Calculated properties

| Compound | Space group | System | Functional | Remark | Energy relative to the C2 order [meV/atom] |
|---|---|---|---|---|---|
| Cu₂ZnSnS₂Se₂ | P1 | P1 ordering, 67% unlike pairs | r2SCAN | - | -3.181 |
| Cd₂Si₂PAs₃ | Cm | P1 ordering, 50% unlike pairs | GAM | doubtful: it includes the strain energy of another functional's geometry | 93.42 |
| HgZn₂Cd₂STe₄ | P1 | P1 ordering, 50% unlike pairs | Stillinger-Weber (force field) | - | 6.346 |
| Ag₂Ga₂STe₃ | P1 | P1 ordering, 58% unlike pairs | LDA | doubtful: it includes the strain energy of another functional's geometry | 49.06 |
| Y₃LuS₄Te₂ | P1 | Cm configuration | r²SCANh | doubtful: it includes the strain energy of another functional's geometry | 0.304 |
| Li₂Al₂SeS₃ | P1 | P1 ordering, 58% unlike pairs | SG4 | doubtful: it includes the strain energy of another functional's geometry | 75.56 |
| Cu₂CdSnS₂Se₂ | P1 | P1 ordering, 50% unlike pairs | r²SCAN-L | doubtful: it includes the strain energy of another functional's geometry | 14.55 |
| HfTi₂Si₃ (hafnium titanium silicide) | C2/c | - | LDA | doubtful: it includes the strain energy of another functional's geometry | -0.761 |
| Mg₂Cd₂TeSe₃ | Fmm2 | - | HSE06 | - | 0.724 |
| SrYLuF8 | C2/c | - | r2SCAN | - | -0.394 |
| Sr₃PbCu₂O₆ (strontium lead copper oxide) | P1 | Cm configuration | PBEsol | - | 5.421 |
| Hg₂Sn₂AsSb₃ | Cm | - | MS-PBEl | doubtful: it includes the strain energy of another functional's geometry | 23.97 |
| As2SO2 | P1 | P1 order with 44% unlike pairs | PBEsol+D3(BJ) | doubtful: it includes the strain energy of another functional's geometry | -19.39 |
| Hf₄TeSe₃ | P1 | - | HSE12 | doubtful: it includes the strain energy of another functional's geometry | -7.377 |
| Zn₂Cd₂S₂SeTe | Ama2 | - | LAK | doubtful: it includes the strain energy of another functional's geometry | 18.69 |
| MgCdZnSe₂S | P2₁ | - | HSE06 | - | -1.550 |
| SrMoWS6 | C2/c | - | PBEsol | - | 0.008 |
| BiSbTe₂O₇ | C2/m | - | HSE06 | - | 1.817 |
| YInCl₆ (yttrium indium chloride) | C2/c | - | r²SCAN+rVV10 | - | -5.587 |
| CoAlCl₆ (cobalt aluminum chloride) | C2/m | - | SevenNet-l3i5 (machine-learned potential) | doubtful: it includes the strain energy of another functional's geometry | -3.123 |
| Cu₂Ga₂STe₃ | Pc | P1 ordering, 42% unlike pairs | HSE06 | - | 9.251 |
| ZrTiN₂ (zirconium titanium nitride) | P2/m | - | RPA@r²SCAN | - | 13.53 |
| La4PdPt3Si4 | P1 | P1 order | r²SCAN-L | doubtful: it includes the strain energy of another functional's geometry | 0.243 |
| MgLi₂SiS₂Se₂ | Fmm2 | - | PET-MAD-S 1.6 (machine-learned potential) | - | 4.883 |